Computed values

crystal	system	theory	result
aqueous [PtCl3(OH)(H2O)2] complex	singlet state, octahedral geometry	ωB97M-V/SMD//B3LYP-D4 with no outer waters	intrinsic atomic orbital charge on Pt 1.43 e; mean intrinsic atomic orbital charge per Cl ligand -0.47 e; mean intrinsic atomic orbital charge per water ligand 0.21 e; intrinsic atomic orbital charge on the hydroxide ligand -0.44 e; intrinsic atomic orbital charge on the most positive H 0.452 e
[Pt(OH)$_{5}$(H$_{2}$O)]- in aqueous media	six-coordinate octahedral, total spin 0	ωB97M-V/SMD//B3LYP-D4 with no outer waters	intrinsic atomic orbital charge on Pt 1.73 e; mean intrinsic atomic orbital charge per hydroxide ligand -0.58 e; intrinsic atomic orbital charge on the water ligand 0.19 e; intrinsic atomic orbital charge on the most positive H 0.442 e
aqueous [PtCl3(OH)3]²⁻ ion	singlet state, octahedral geometry	ωB97M-V/SMD//B3LYP-D4 with no outer waters	intrinsic atomic orbital charge on Pt 1.47 e; mean intrinsic atomic orbital charge per Cl ligand -0.60 e; mean intrinsic atomic orbital charge per hydroxide ligand -0.56 e; intrinsic atomic orbital charge on the most positive H 0.373 e
aqueous [PtCl4(H2O)2]	octahedral, singlet	ωB97M-V/SMD//B3LYP-D4 with no outer waters	intrinsic atomic orbital charge on Pt 1.31 e; mean intrinsic atomic orbital charge per Cl ligand -0.44 e; mean intrinsic atomic orbital charge per water ligand 0.22 e; intrinsic atomic orbital charge on the most positive H 0.452 e